Calculated properties

[ωB97M-V/SMD//B3LYP-D4] third transition state in the aqueous cleavage of the Si-O bond of Si(OH)2-O in the ring Si(OH)2O(SiH2O)4 (a cluster model of SiO2) by HF with H3O⁺, 3 further explicit waters, etchant at 1 mol/L, its parts already together, associative path; at this point: 2 H transfers: Si-O Wiberg bond order (bond to the leaving group) = 0.44, intrinsic atomic orbital charge on the central Si = 1.93 e, intrinsic atomic orbital charge on the leaving O = -0.90 e
[ωB97M-V/SMD//B3LYP-D4] fourth transition state in the aqueous cleavage of the Si-O bond of Si(OH)F2-OSi(OH)3 (a cluster model of SiO2) by water, 3 further explicit waters, in pure water, associative path; at this point: Si-O breaks: Si-O Wiberg bond order (bond to the leaving group) = 0.21, intrinsic atomic orbital charge on the central Si = 2.01 e, intrinsic atomic orbital charge on the leaving O = -0.88 e
[ωB97M-V/SMD//B3LYP-D4] reaction intermediate for Si–O bond cleavage by F⁻ in Si(OSiH3)2(OH)-OSiH3 (SiO2 cluster model) in aqueous solution, 3 further explicit waters, etchant at 1 mol/L, associative path; at this point: adduct: Si-O Wiberg bond order (bond to the leaving group) = 0.53, intrinsic atomic orbital charge on the central Si = 1.89 e, intrinsic atomic orbital charge on the leaving O = -1.01 e, Si-F Wiberg bond order (new bond) = 0.46
[ωB97M-V/SMD//B3LYP-D4] the second transition state in the aqueous cleavage of the Si-O bond of Si(OSiH3)(OH)F-OSiH3 (a cluster model of SiO2) by F⁻, 3 further explicit waters, etchant at 1 mol/L, associative path; at this point: Si-O breaks: Si-O Wiberg bond order (bond to the leaving group) = 0.10, intrinsic atomic orbital charge on the central Si = 2.03 e, intrinsic atomic orbital charge on the leaving O = -1.04 e
[ωB97M-V/SMD//B3LYP-D4] SiO2 model cluster Si(OSiH3)(OH)2-OSiH3 at the second transition state of its silicon–oxygen bond scission by HF in aqueous medium, 4 further explicit waters, etchant at 1 mol/L, associative path; at this point: H transfer: Si-O Wiberg bond order (bond to the leaving group) = 0.67, intrinsic atomic orbital charge on the central Si = 1.92 e, intrinsic atomic orbital charge on the leaving O = -1.01 e
[ωB97M-V/SMD//B3LYP-D4] second transition state in the aqueous cleavage of the Si-O bond of SiF3-OAs(OH)2 (a cluster model of arsenic-doped oxide) by acid hydrolysis with H3O⁺, 3 further explicit waters, etchant at 1 mol/L, associative path; at this point: H transfer: Si-O Wiberg bond order (bond to the leaving group) = 0.70, intrinsic atomic orbital charge on the central Si = 2.01 e, intrinsic atomic orbital charge on the leaving O = -0.96 e
[ωB97M-V/SMD//B3LYP-D4] first transition state in the aqueous cleavage of the Si-O bond of Si(CH2Cl)(OH)2-OSiH3 (a cluster model of a low-k film or a silane's monolayer) by water, 3 further explicit waters, in pure water, associative path; at this point: Si-O forms and 2 H transfers: Si-O Wiberg bond order (bond to the leaving group) = 0.54, intrinsic atomic orbital charge on the central Si = 1.77 e, intrinsic atomic orbital charge on the leaving O = -1.04 e, Si-O Wiberg bond order (forming bond) = 0.53
[ωB97M-V/SMD//B3LYP-D4] first transition state in the aqueous cleavage of the Si-O bond of SiH(OH)2-OSiH3 (a cluster model of hydrogen silsesquioxane) by HF2⁻, 3 further explicit waters, etchant at 1 mol/L, associative path; at this point: Si-F forms: Si-O Wiberg bond order (bond to the leaving group) = 0.62, intrinsic atomic orbital charge on the central Si = 1.65 e, intrinsic atomic orbital charge on the leaving O = -1.04 e, Si-F Wiberg bond order (forming bond) = 0.24
[ωB97M-V/SMD//B3LYP-D4] first transition state in the aqueous cleavage of the Si-O bond of Si(OH)2-O in the ring Si(OH)2O(SiH2O)2 (a cluster model of strained SiO2) by water (helped by H3PO4), 3 further explicit waters, etchant at 1 mol/L, associative path; at this point: Si-O forms: Si-O Wiberg bond order (bond to the leaving group) = 0.61, intrinsic atomic orbital charge on the central Si = 1.89 e, intrinsic atomic orbital charge on the leaving O = -1.00 e, Si-O Wiberg bond order (forming bond) = 0.20
[ωB97M-V/SMD//B3LYP-D4] transition state in the aqueous cleavage of the Si-O bond of Si(CH3)3-OSi(OH)3 (a cluster model of a silylated oxide or low-k film) by HF with HCl, 3 further explicit waters, etchant at 1 mol/L, its parts already together, direct path with no adduct; at this point: Si-F forms, Si-O breaks and 2 H transfers: Si-O Wiberg bond order (bond to the leaving group) = 0.38, intrinsic atomic orbital charge on the central Si = 1.52 e, intrinsic atomic orbital charge on the leaving O = -0.86 e, Si-F Wiberg bond order (forming bond) = 0.23
[ωB97M-V/SMD//B3LYP-D4] first transition state in the aqueous cleavage of the Si-O bond of Si(CH2Cl)(OH)2-OSiH3 (a cluster model of a low-k film or a silane's monolayer) by water (helped by H3PO4), 3 further explicit waters, etchant at 1 mol/L, associative path; at this point: Si-O forms and H transfer: Si-O Wiberg bond order (bond to the leaving group) = 0.56, intrinsic atomic orbital charge on the central Si = 1.76 e, intrinsic atomic orbital charge on the leaving O = -1.01 e, Si-O Wiberg bond order (forming bond) = 0.47
[ωB97M-V/SMD//B3LYP-D4] second transition state in the aqueous cleavage of the Si-O bond of Si(OSiH3)2(SiH3)-OSiH3 (a cluster model of silicon's native oxide) by HF2⁻, 3 further explicit waters, etchant at 1 mol/L, associative path; at this point: Si-O breaks and H transfer: Si-O Wiberg bond order (bond to the leaving group) = 0.20, intrinsic atomic orbital charge on the central Si = 1.52 e, intrinsic atomic orbital charge on the leaving O = -0.91 e
[ωB97M-V/SMD//B3LYP-D4] first intermediate in the aqueous cleavage of the Si-O bond of Si(OH)3-OGe(OH)3 (a cluster model of SiGe's oxide) by HF2⁻, 3 further explicit waters, etchant at 1 mol/L, associative path; at this point: adduct: Si-O Wiberg bond order (bond to the leaving group) = 0.69, intrinsic atomic orbital charge on the central Si = 1.91 e, intrinsic atomic orbital charge on the leaving O = -0.99 e, Si-F Wiberg bond order (new bond) = 0.45
[ωB97M-V/SMD//B3LYP-D4] intermediate in the aqueous cleavage of the Si-O bond of Si(OH)2-O in the ring Si(OH)2O(SiH2O) (a cluster model of strained SiO2) by water (helped by H3PO4), 3 further explicit waters, etchant at 1 mol/L, associative path; at this point: adduct: Si-O Wiberg bond order (bond to the leaving group) = 0.54, intrinsic atomic orbital charge on the central Si = 1.87 e, intrinsic atomic orbital charge on the leaving O = -1.07 e
[ωB97M-V/SMD//B3LYP-D4] transition state in the aqueous cleavage of the Si-O bond of Si(CH3)3-OSiH3 (a cluster model of a low-k organosilicate) by HCl, 3 further explicit waters, etchant at 1 mol/L, its parts already together, direct path with no adduct; at this point: Si-Cl forms, Si-O breaks and 2 H transfers: Si-O Wiberg bond order (bond to the leaving group) = 0.34, intrinsic atomic orbital charge on the central Si = 1.42 e, intrinsic atomic orbital charge on the leaving O = -0.85 e, Si-Cl Wiberg bond order (forming bond) = 0.36
[ωB97M-V/SMD//B3LYP-D4] first transition state in the aqueous cleavage of the Si-O bond of Si(OSiH3)2(NH2)-OSiH3 (a cluster model of silicon oxynitride) by acid hydrolysis with H3O⁺, 3 further explicit waters, etchant at 1 mol/L, associative path; at this point: Si-O forms: Si-O Wiberg bond order (bond to the leaving group) = 0.75, intrinsic atomic orbital charge on the central Si = 1.90 e, intrinsic atomic orbital charge on the leaving O = -1.01 e, Si-O Wiberg bond order (forming bond) = 0.19
[ωB97M-V/SMD//B3LYP-D4] the first transition state in the aqueous cleavage of the Si-O bond of Si(OSiH3)2(CH3)-OSiH3 (a cluster model of a low-k organosilicate) by H2PO4⁻, 3 further explicit waters, etchant at 1 mol/L, associative path; at this point: Si-O forms: Si-O Wiberg bond order (bond to the leaving group) = 0.58, intrinsic atomic orbital charge on the central Si = 1.77 e, intrinsic atomic orbital charge on the leaving O = -1.00 e, Si-O Wiberg bond order (forming bond) = 0.23
[ωB97M-V/SMD//B3LYP-D4] the intermediate in the aqueous cleavage of the Si-O bond of Si(OH)3-OSi(OH)3 (a cluster model of SiO2) by acid hydrolysis with H3O⁺, 2 further explicit waters, etchant at 1 mol/L, associative path; at this point: adduct: Si-O Wiberg bond order (bond to the leaving group) = 0.45, intrinsic atomic orbital charge on the central Si = 1.90 e, intrinsic atomic orbital charge on the leaving O = -0.86 e
[ωB97M-V/SMD//B3LYP-D4] intermediate 2 of the aqueous Si(OSiH3)(OH)2-OSiH3 + HF reaction (Si-O bond breaking, cluster model of SiO2), 3 further explicit waters, etchant at 1 mol/L, associative path; at this point: adduct: Si-O Wiberg bond order (bond to the leaving group) = 0.39, intrinsic atomic orbital charge on the central Si = 1.93 e, intrinsic atomic orbital charge on the leaving O = -0.85 e, Si-F Wiberg bond order (new bond) = 0.52
[ωB97M-V/SMD//B3LYP-D4] first transition state in the aqueous cleavage of the Si-O bond of SiH(OSiH3)2-OSiH3 (a cluster model of hydrogen silsesquioxane) by F⁻, 3 further explicit waters, etchant at 1 mol/L, associative path; at this point: Si-F forms: Si-O Wiberg bond order (bond to the leaving group) = 0.64, intrinsic atomic orbital charge on the central Si = 1.65 e, intrinsic atomic orbital charge on the leaving O = -1.03 e, Si-F Wiberg bond order (forming bond) = 0.20
[ωB97M-V/SMD//B3LYP-D4] second transition state in the aqueous cleavage of the Si-O bond of Si(NH2)2(OH)-OSiH3 (a cluster model of silicon oxynitride) by water, 3 further explicit waters, in pure water, associative path; at this point: H transfer: Si-O Wiberg bond order (bond to the leaving group) = 0.65, intrinsic atomic orbital charge on the central Si = 1.83 e, intrinsic atomic orbital charge on the leaving O = -1.03 e
[ωB97M-V/SMD//B3LYP-D4] third intermediate in the aqueous cleavage of the Si-O bond of Si(OH)2F-OSiH3 (a cluster model of SiO2) by acid hydrolysis with H3O⁺, 6 further explicit waters, etchant at 1 mol/L, associative path; at this point: adduct: Si-O Wiberg bond order (bond to the leaving group) = 0.34, intrinsic atomic orbital charge on the central Si = 1.93 e, intrinsic atomic orbital charge on the leaving O = -0.85 e
[ωB97M-V/SMD//B3LYP-D4] the fourth transition state in the aqueous cleavage of the Si-O bond of Si(OH)F2-OSiH3 (a cluster model of SiO2) by F⁻, 3 further explicit waters, etchant at 1 mol/L, associative path; at this point: Si-O breaks: Si-O Wiberg bond order (bond to the leaving group) = 0.17, intrinsic atomic orbital charge on the central Si = 1.96 e, intrinsic atomic orbital charge on the leaving O = -0.87 e
[ωB97M-V/SMD//B3LYP-D4] intermediate in the aqueous cleavage of the Si-O bond of Si-OH at a corner of the cube Si8O12, whose other corners bear H (a cluster model of SiO2) by HF, 3 further explicit waters, etchant at 1 mol/L, associative path; at this point: adduct: Si-O Wiberg bond order (bond to the leaving group) = 0.48, intrinsic atomic orbital charge on the central Si = 1.90 e, intrinsic atomic orbital charge on the leaving O = -0.72 e, Si-F Wiberg bond order (new bond) = 0.39